Simulation summary

bare Pt(111), Ge atom (in GeH3; bonded to 3 H, and to Pt of the surface) of the adsorbed product of the step GeH4 → GeH3* + H*, coverage 0.94 per nm² by r²SCAN+rVV10 (remark: the program warned about the relaxation's electronic state; the product may have lower forms) => Ge–H bond length 1.53 Å, Ge–Pt bond length to the surface 2.41 Å, perpendicular height above the outermost heavy atom of the adsorbate-free substrate 2.5 Å